| formula | system | functional | remark | number of back bonds broken in the simulation cell |
|---|---|---|---|---|
| OH-terminated a-Al2O3 (rearranged) after substitution of Br for 3.6 OH per nm² | 1.11 nm² cell | r2SCAN+rVV10 | a rebuilt layer, which a real surface needn't reach; one patch of a glass that a learned potential made | 7 |